Computed values

HfTiPd2Ge4 (P4mm)
functional: r²SCAN
density: 9.241 g/cc
mean NN distance: 2.661 Å
lattice parameter a: 3.837 Å
c lattice constant: 8.905 Å
avg. NN distance at the Pd site (12 neighbors): 2.779 Å

Rb2VBr5 (I4mm, no. 107)
functional: PBEsol
spin polarization near the Fermi level: 100 %
largest local magnetic moment (spin contribution): 1.864 μB

Ge5Se7 (C2/m, no. 12), [100] axis strained uniaxially by +3%
functional: MS-PBEl
density of states within about 0.4 eV of the Fermi energy: 0.276 states/eV per atom

Fe3Al2Si (P-3m1, no. 164), biaxially strained by -1% in the (0001) plane
functional: PBEsol
density of states within about 0.2 eV of the Fermi energy: 0.905 states/eV per atom
spin polarization near the Fermi level: -31.05 %
largest local magnetic moment (spin contribution): 0.342 μB
average in-plane normal stress (+ tensile, − compressive): -5.032 GPa